VCoRhIr in Pmmm; r²SCAN; d ln M/d ln V: 2.62; B: 260 GPa